DFT results

We ran DD-PBE0 on HSE06 geometries on the Si_{In}–O_{i} pair in bixbyite In2O3 (defect charge +2, S = 1/2, In position (6 × O, d_avg = 2.19 Å), ~C1 point symmetry) and found that its total spin population on the In atoms is 0.00 electrons, its total spin population on the O atoms is 1.01 electrons and its total spin population on the Si atoms is -0.01 electrons.